First-principles data

We ran HSE on bismuth occupying Ge or Si lattice sites at the interface of Si0.75Ge0.25 on (110)-oriented silicon (impurity sheet density 1.19×10¹⁴ cm⁻²) (remark: the alloy is an ordered stand-in) and found that its E_seg (from bulk Si) is -0.02 eV, its energy of segregation to the interface from within Si0.75Ge0.25 is -0.01 eV and its transfer energy from bulk Si to bulk Si0.75Ge0.25 is -0.01 eV.